Simulation summary

At the DFT (LDA) level, Heusler LiIrGa2 shows a mean density of states in a window of roughly ±0.2 eV centred on E_F of 0.379 states/eV per atom, a mean Fermi speed of 8.265 10⁵ m/s, a G_H of 43.57 GPa, an E_Hill of 119.2 GPa, an elastic constant C11 of 167.9 GPa and an elastic constant C12 of 141.4 GPa.
According to DFT-PBEsol, LiNbO3-type LiOsO3 has a mean density of states in a window of roughly ±0.2 eV centred on E_F of 0.537 states/eV per atom, a G_H of 88.03 GPa, an E_Hill of 225.6 GPa, an elastic constant C11 of 285.7 GPa, an elastic constant C12 of 76.05 GPa and an elastic constant C13 of 143.6 GPa.
At the r2SCAN+SOC level, ordered W0.5Mo0.5N in P-6m2 shows a mean density of states in a window of roughly ±0.2 eV centred on E_F of 0.421 states/eV per atom.
According to DFT-PBEsol, Sr2N in R-3m has a mean density of states in a window of roughly ±0.2 eV centred on E_F of 0.323 states/eV per atom, a mean Fermi speed of 4.641 10⁵ m/s, a ħω_p (directional average) of 2.543 eV, an in-plane Drude plasma frequency of 3.011 eV, a c-axis unscreened plasma energy of 1.129 eV and a bulk resistivity × MFP, directional mean of 35.57 10⁻¹⁶ Ω m².
At the DFT-PBEsol level, WNbCSi in P3m1 shows a mean density of states in a window of roughly ±0.2 eV centred on E_F of 0.659 states/eV per atom, a mean Fermi speed of 2.970 10⁵ m/s, a G_H of 97.73 GPa, an E_Hill of 259.8 GPa, an elastic constant C11 of 321.2 GPa and an elastic constant C12 of 223.8 GPa.
According to DFT-PBEsol, TaWN (tantalum tungsten nitride) in P3m1 has a mean density of states in a window of roughly ±0.2 eV centred on E_F of 0.570 states/eV per atom, a mean Fermi speed of 6.318 10⁵ m/s, a G_H of 105.1 GPa, an E_Hill of 283.8 GPa, an elastic constant C11 of 444.9 GPa and an elastic constant C12 of 189.4 GPa.
At the DFT-PBEsol level, Ti2MoCN2 in P3m1 (on the lattice of Ti2HfCN2) shows a mean density of states in a window of roughly ±0.2 eV centred on E_F of 0.517 states/eV per atom, a ħω_p (directional average) of 5.468 eV, an in-plane Drude plasma frequency of 5.702 eV, a c-axis unscreened plasma energy of 4.966 eV, a bulk resistivity × MFP, directional mean of 8.323 10⁻¹⁶ Ω m² and a product of resistivity and electron mean free path in the ab plane of 7.756 10⁻¹⁶ Ω m².
According to DFT (LDA), V2AlC MAX phase in P63/mmc (at 3 GPa) has a mean density of states in a window of roughly ±0.2 eV centred on E_F of 0.530 states/eV per atom.
According to AM05, beta1-Cu3Al in Fm-3m (under biaxial strain of +2.4% in the (001) plane, other dimensions fixed) has a mean density of states in a window of roughly ±0.2 eV centred on E_F of 0.272 states/eV per atom, a mean Fermi speed of 11.75 10⁵ m/s, an E_strained − E_unstrained of 11.50 meV atom⁻¹ and a mean in-plane stress (negative in compression) of 6.377 GPa.
At the DFT-r2SCAN level, HfPt2Sn in Fm-3m (on the lattice of HfNi2Sn) shows a mean density of states in a window of roughly ±0.2 eV centred on E_F of 0.427 states/eV per atom and a mean Fermi speed of 6.992 10⁵ m/s.
At the DFT-PBEsol level, Rh3Pt intermetallic in P-6m2 shows a mean density of states in a window of roughly ±0.2 eV centred on E_F of 1.771 states/eV per atom, a mean Fermi speed of 3.523 10⁵ m/s, a ħω_p (directional average) of 7.409 eV, an in-plane Drude plasma frequency of 7.161 eV, a c-axis unscreened plasma energy of 7.882 eV and a bulk resistivity × MFP, directional mean of 4.165 10⁻¹⁶ Ω m².
At the DFT-r2SCAN level, Pt2Cu intermetallic in P-3m1 (using the Al2Cu cell parameters) shows a mean density of states in a window of roughly ±0.2 eV centred on E_F of 1.149 states/eV per atom and a mean Fermi speed of 3.989 10⁵ m/s.
At the DFT-PBEsol level, CsCl-type LaAg shows a mean density of states in a window of roughly ±0.2 eV centred on E_F of 1.065 states/eV per atom, a mean Fermi speed of 4.676 10⁵ m/s, a ħω_p (directional average) of 5.210 eV and a bulk resistivity × MFP, directional mean of 10.13 10⁻¹⁶ Ω m².
According to DFT-r2SCAN, GeIn in Pm-3m has a mean density of states in a window of roughly ±0.2 eV centred on E_F of 0.478 states/eV per atom, a mean Fermi speed of 12.92 10⁵ m/s, a ħω_p (directional average) of 10.90 eV and a bulk resistivity × MFP, directional mean of 6.068 10⁻¹⁶ Ω m².
At the DFT-r2SCAN level, TaCoCuAl intermetallic in P4mm shows a mean density of states in a window of roughly ±0.2 eV centred on E_F of 0.575 states/eV per atom, a mean Fermi speed of 3.793 10⁵ m/s, a ħω_p (directional average) of 4.657 eV, an in-plane Drude plasma frequency of 5.295 eV, a c-axis unscreened plasma energy of 2.997 eV and a bulk resistivity × MFP, directional mean of 11.51 10⁻¹⁶ Ω m².
According to LAK, NbRuNiSi2 (niobium ruthenium nickel silicide) in I-4m2 has a mean density of states in a window of roughly ±0.2 eV centred on E_F of 0.491 states/eV per atom.